Simulation summary

When Ba2O3Pd (Immm, #71) is calculated with DFT (r2SCAN), the volumetric mass density is 6.78 g/cm^3, the energy relative to competing phases is -72 meV per atom and the energy of cohesion is 4.98 eV per atom.
We ran r²SCAN+rVV10 on α-O2Te (P4_12_12, #92) and found that its volumetric mass density is 6.06 g/cm^3, its energy relative to competing phases is -64 meV per atom and its energy of cohesion is 3.85 eV per atom. When O2Te (P41212) is measured, the density is 6 g/cm³ (α (paratellurite), single crystal) and the cohesive energy is 241.8 kcal/mol, or 3.495 eV per atom.
When KNi2S3 (R-3m, #166) is calculated with DFT (r2SCAN), the volumetric mass density is 3.00 g/cm^3, the energy relative to competing phases is 46 meV per atom and the energy of cohesion is 3.88 eV per atom.
We ran DFT (r2SCAN) on BCo (Pnma, #62) and found that its volumetric mass density is 7.67 g/cm^3, its energy relative to competing phases is -134 meV per atom, its energy of cohesion is 5.75 eV per atom and its electronic density of states at the Fermi level N(EF) is 0.11 per eV per atom. When it is measured, the density is 7.25 g/cm³ (orthorhombic).